Sr3Ca4 in I4/mmm; DFT-HSE06; electronic DOS in a window of about ±0.2 eV centered on the Fermi energy 1.094 states/eV per atom
Ti3W4 (0001) surface in R-3m, film 19.0 angstroms in thickness; DFT (LDA); electronic DOS in a window of about ±0.2 eV centered on the Fermi energy 0.955 states/eV per atom
RuZn2Si, (10-10) surface slab, ≈10-Å-thick layer with the outermost Ru substituted by Rh, indices in the ordered crystal's lattice basis; BEEF-vdW (remark: doubtful); electronic DOS in a window of about ±0.2 eV centered on the Fermi energy 0.326 states/eV per atom
TaMoSe4 in Pmma, two-dimensional (2D) nanosheet, 4 ML; rVV10; electronic DOS in a window of about ±0.2 eV centered on the Fermi energy 0.611 states/eV per atom
La2AuGe (110) surface in P4/mmm, film 5.1 angstroms in thickness; DFT-HSE06; electronic DOS in a window of about ±0.2 eV centered on the Fermi energy 0.795 states/eV per atom
NpAs in Fm-3m; DFT-PBEsol; electronic DOS in a window of about ±0.2 eV centered on the Fermi energy 3.570 states/eV per atom; Fermi-surface average of vF 0.810 10⁵ m/s; spin polarization around the Fermi energy 92.07 %; maximum site-projected spin moment 3.365 Bohr magnetons; vs experiment: ordered moment 2.5 μB (NaCl type, single crystal, for Np, field-induced ferromagnetic state at 50 kOe, neutron diffraction)
mu-Ta6Co7 (10-11) surface, film 8.2 angstroms in thickness; DFT-r2SCAN; electronic DOS in a window of about ±0.2 eV centered on the Fermi energy 1.280 states/eV per atom
CaMgSc2Zn4 (10-10) surface in R-3m, film 5.4 angstroms in thickness; r²SCAN+rVV10; electronic DOS in a window of about ±0.2 eV centered on the Fermi energy 0.578 states/eV per atom
Zr2TiNbN4 (11-20) surface in P-6m2, film 7.6 angstroms in thickness; BEEF-vdW; electronic DOS in a window of about ±0.2 eV centered on the Fermi energy 0.536 states/eV per atom
CaScAu4, (110) film, about 10 Å thick; DFT-PBEsol; electronic DOS in a window of about ±0.2 eV centered on the Fermi energy 0.565 states/eV per atom
Nb2PdSi2 (100) surface in P4/mbm, film 12.8 angstroms in thickness; DFT-PBEsol; electronic DOS in a window of about ±0.2 eV centered on the Fermi energy 0.746 states/eV per atom
PtPd2Ge4 (11-20) surface in R-3m, film 7.9 angstroms in thickness; DFT-HSE06; electronic DOS in a window of about ±0.2 eV centered on the Fermi energy 0.384 states/eV per atom
MgLaPd2 (11-20) surface in R-3m, film 9.0 angstroms in thickness; r²SCAN+rVV10; electronic DOS in a window of about ±0.2 eV centered on the Fermi energy 0.564 states/eV per atom
Sc5CoAg4 (110) surface in P4/mmm, film 4.6 angstroms in thickness; BEEF-vdW; electronic DOS in a window of about ±0.2 eV centered on the Fermi energy 1.113 states/eV per atom; maximum site-projected spin moment 0.002 Bohr magnetons
V3W2Mo3 (100) surface in Immm, film 4.6 angstroms in thickness; DFT-r2SCAN; electronic DOS in a window of about ±0.2 eV centered on the Fermi energy 1.163 states/eV per atom
Au3Ag2In2 (001) surface in P-1, film 19.8 angstroms in thickness; MS-B86bl (remark: doubtful); electronic DOS in a window of about ±0.2 eV centered on the Fermi energy 0.340 states/eV per atom